{"compound": "Sn2Te3", "space_group": "Pnma", "method": "r²SCAN+rVV10", "net magnetization [μB per atom]": 0.00}
{"compound": "Sn8Al15CuO32", "space_group": "P1", "method": "r2SCAN", "remark": "the magnetic order is undecided", "net magnetization [μB per atom]": 0.04}
{"compound": "MgSc15C8", "space_group": "P3m1", "method": "r2SCAN", "net magnetization [μB per atom]": 0.05}
{"compound": "YLa3O", "space_group": "Pm-3m", "method": "r²SCAN+rVV10", "net magnetization [μB per atom]": 0.00}
{"compound": "AlCdCuTe3", "space_group": "I-42d", "method": "r²SCAN+rVV10", "net magnetization [μB per atom]": 0.00}
{"compound": "YWO4Br", "space_group": "P-1", "method": "HSE06", "net magnetization [μB per atom]": 0.00}
{"compound": "Ni2CoSc4", "space_group": "I4/mmm", "method": "r2SCAN", "net magnetization [μB per atom]": 0.24}
{"compound": "Ba2O2F2", "space_group": "Cmce", "method": "HSE06", "net magnetization [μB per atom]": 0.00}
{"compound": "Sc2BC2", "space_group": "I4/mmm", "method": "r²SCAN+rVV10", "net magnetization [μB per atom]": 0.00}
{"compound": "monoclinic Ga2O3", "method": "r2SCAN", "net magnetization [μB per atom]": 0.00}
{"compound": "IrZr15Si16", "space_group": "C2", "method": "r2SCAN", "net magnetization [μB per atom]": 0.00}
{"compound": "GaPt2Mg2", "space_group": "P-3m1", "method": "r2SCAN", "net magnetization [μB per atom]": 0.00}
{"compound": "PtMn3O8", "space_group": "R-3m", "method": "r²SCAN+U+rVV10", "remark": "the magnetic order is undecided", "net magnetization [μB per atom]": 0.75}
{"compound": "CaLiAs", "space_group": "Pnma", "method": "HSE06", "net magnetization [μB per atom]": 0.00}
{"compound": "ZnCu2GeTe2S2", "space_group": "P1", "method": "r2SCAN", "net magnetization [μB per atom]": 0.00}
{"compound": "TlCa6Li2", "space_group": "Fmmm", "method": "r2SCAN", "net magnetization [μB per atom]": 0.00}